| Compound | Space group | Case | Functional | Result |
|---|---|---|---|---|
| molybdenite (MoS2) | P6_3/mmc | P–H defect pair (P_{S}–H_{i}), C_3v-symmetric center with charge 0, 2H host at measured lattice parameters | DFT-PBEsol | bond length H-P (at the defect) 1.426 Å |
| InP | - | vacancy–H defect pair (v_{In}–H_{i}), charge state -2, C_3v symmetry | DFT-r2SCAN | bond length H-P (at the defect, 64-site cell, one k-point) 1.417 Å; net spin moment 0 μB |
| sinoite (Si2N2O) | - | P–H defect pair (P_{Si}–H_{i}), q = 0, point group C1 | RPBE at r2SCAN's lattice | bond length H-P (at the defect) 1.422 Å |